DFT results

Ag<sub>5</sub>Au<sub>6</sub>Zn (Cmmm, No. 65) by r2SCAN -> interband imaginary permittivity ε″ at 3 eV 7.0, interband imaginary permittivity ε″ at 5 eV 4.4
SrMgAg<sub>2</sub>Ga (Imm2, No. 44) by r2SCAN -> calculated band-gap energy 0.00 eV
Sr<sub>6</sub>BiAs<sub>2</sub>I<sub>3</sub> (C2/m, No. 12) by r2SCAN+rVV10 -> hull distance 11 meV atom⁻¹, cohesive energy (E<sub>coh</sub>) 3.68 eV per atom, crystallographic density D<sub>x</sub> 4.73 g cm⁻³, ΔE<sub>f</sub> with SOC -1.611 eV per atom
YFe<sub>2</sub>Si<sub>2</sub>B (P4/mmm, No. 123) by r2SCAN -> volume-normalized absorption cross section of a small nanosphere in water (400–700 nm) 14 μm²/μm³, volume-normalized absorption cross section of a small nanosphere in water (700–1350 nm) 5.7 μm²/μm³
LaIrSiN (P4/nmm, No. 129) by r2SCAN -> EFG V<sub>zz</sub> (N) -1.38 ×10²¹ V/m², EFG asymmetry (N) 0.00, magnitude of C<sub>Q</sub>(N) 0.681 MHz, highest-frequency N NQR line 0.511 MHz
CsTmS<sub>2</sub> (P6<sub>3</sub>/mmc, No. 194) by r2SCAN+rVV10 -> B<sub>0</sub> 50 GPa
TaW<sub>2</sub>Mo<sub>5</sub> (I4/mmm, No. 139) by r2SCAN -> volume per atom 15.9 Å³/atom
Ti<sub>5</sub>VFe<sub>4</sub> (P4/mmm, No. 123) by r2SCAN -> EFG V<sub>zz</sub> (V) 4.91 ×10²¹ V/m², EFG asymmetry (V) 0.00, magnitude of C<sub>Q</sub>(V) 6.18 MHz, highest-frequency V NQR line 1.32 MHz
Ag<sub>2</sub>RhV<sub>2</sub>Se<sub>6</sub> (P-1, No. 2) by r2SCAN shifted to the HSE06 gap -> refractive index n at 29° from [010] (λ = 589 nm) 3.61, refractive index (589 nm, 14° from c) 3.63, principal refractive index at 589 nm (47° from a) 4.75
La<sub>3</sub>IrAu<sub>2</sub> (C2/m, No. 12) by r2SCAN -> La–Ir nearest-neighbor distance 2.89 Å, La–Au nearest-neighbor distance 3.06 Å
Ta<sub>4</sub>WRu (P4/mmm, No. 123) by r2SCAN -> calculated band-gap energy 0.00 eV
SrAu2GaSn (I-4m2) by r2SCAN -> mean Bader atomic volume of strontium 19.8 Å3, mean Bader atomic volume of gold 28.3 Å3, mean Bader atomic volume of gallium 18.4 Å3, mean Bader atomic volume of tin 22.9 Å3
Ca<sub>3</sub>Pd<sub>4</sub>Al<sub>7</sub> (C2/m, No. 12) by r2SCAN (remark: metallic, and in good metals electrons carry most of the heat) -> Pugh ratio (K/G) 2.20, longitudinal acoustic velocity 5.48 km s⁻¹, shear wave velocity 2.92 km s⁻¹, Debye velocity 3.26 km s⁻¹, Debye temperature T<sub>D</sub> 366 K, theoretical minimum κ<sub>L</sub> 0.90 W m⁻¹ K⁻¹
BaNi<sub>2</sub>Zn<sub>3</sub> (Cmcm, No. 63) by r2SCAN -> CIELAB lightness L* 78, a* (CIELAB colour) 3, b* (CIELAB color) 9, CIELAB chroma C* 9
Ca<sub>2</sub>CoSi (R3m, No. 160) by r2SCAN+rVV10 -> resistivity–mean free path product along the worst axis 37.1 ×10⁻¹⁶ Ω m²
KCaCrO<sub>4</sub> (P2<sub>1</sub>/m, No. 11) by HSE06 -> calculated direct gap E<sub>g</sub>^dir 2.26 eV
Y<sub>5</sub>Sc<sub>4</sub>Pt<sub>4</sub> (I4/m, No. 87) by r2SCAN -> Sc–Pt nearest-neighbor distance 2.71 Å, Y–Pt nearest-neighbor distance 2.96 Å
NaTl<sub>2</sub>AsF<sub>6</sub> (Fm-3m, No. 225) by r2SCAN -> VB1–VB2 splitting 1.32 eV
SrPtZn<sub>6</sub> (P4/mmm, No. 123) by r2SCAN -> interband imaginary permittivity ε″ at 3 eV 7.7, interband imaginary permittivity ε″ at 5 eV 4.0
VAu8Al2 (Cm) by r2SCAN -> formation energy -0.16 eV per atom
La<sub>2</sub>Co<sub>3</sub> (P-3m1, No. 164) by r2SCAN+rVV10 -> position of the reflectivity dip 500 nm, reflectance at the dip 52 %
LaIrPO (P4/nmm) by r2SCAN -> EFG V<sub>zz</sub> (La) 2.25 ×10²¹ V/m², EFG asymmetry (La) 0.00, magnitude of C<sub>Q</sub>(La) 11.2 MHz, highest-frequency La NQR line 2.40 MHz, EFG V<sub>zz</sub> (P) -3.95 ×10²¹ V/m², EFG asymmetry (P) 0.00
Zr<sub>3</sub>PdPt<sub>2</sub>Al<sub>3</sub> (P-62m, No. 189) by r2SCAN -> resistivity–mean free path product along the worst axis 297 ×10⁻¹⁶ Ω m²
Ca<sub>3</sub>Pd<sub>6</sub>In<sub>2</sub> (Im-3m, No. 229) by r2SCAN -> B<sub>0</sub> 74 GPa
Fr<sub>2</sub>SrF<sub>4</sub> (I4/mmm, No. 139) by r2SCAN -> formation energy -3.39 eV per atom
Ti<sub>4</sub>Ru<sub>5</sub>Si (P4/mmm, No. 123) by r2SCAN -> elastic stiffness C11 462 GPa, elastic stiffness C12 125 GPa, elastic stiffness C13 129 GPa, elastic stiffness C33 480 GPa, elastic stiffness C44 97.6 GPa, elastic stiffness C66 105 GPa
Y2AsSe (I41/amd) by r2SCAN -> mean Bader atomic volume of yttrium 15.8 Å3, mean Bader atomic volume of arsenic 33.6 Å3, mean Bader atomic volume of selenium 31.9 Å3
Cu<sub>3</sub>Ti<sub>4</sub>O<sub>12</sub> (Im-3, No. 204) by r2SCAN -> net magnetic moment μ 0.05 μ_B/atom
Pt5Sn (R32) by r2SCAN -> number of 5d electrons per platinum atom in filled states 9.0, occupied Pt 5d band centre relative to E<sub>F</sub> -3.25 eV, number of 5s electrons per tin atom in filled states 1.3, occupied Sn 5s band centre relative to E<sub>F</sub> -8.86 eV, number of 5p electrons per tin atom in filled states 2.6, occupied Sn 5p band centre relative to E<sub>F</sub> -5.11 eV
AmB<sub>4</sub>O<sub>8</sub> (C2/c, No. 15) by r2SCAN -> N<sub>V</sub> (300 K) 2.8e+20 cm^-3, separation of the two highest valence bands in the VBM spin channel 0.00 eV, separation of the valence-band edges of the two spin channels 0.35 eV
C<sub>13</sub>H<sub>10</sub>O<sub>3</sub>S<sub>4</sub> (P-1, No. 2) by r2SCAN+rVV10 -> formation energy -0.06 eV per atom
CuCoSiS<sub>4</sub> (Imma, No. 74) by r2SCAN -> elastic stiffness C44 86.6 GPa, elastic stiffness C55 87.5 GPa, elastic stiffness C66 51.9 GPa